Li2Ba2BiSb (space group Imma, No. 74) | vdW-DF2 (remark: doubtful: it includes the strain energy of another functional's geometry) | energy of mixing from LiBaBi and LiBaSb in the P4/nmm structure 1.302 meV/atom
Li4Ba4Bi3Sb (space group I4mm, No. 107) | PBEsol | energy of mixing from LiBaBi and LiBaSb in the P4/nmm structure 0.970 meV/atom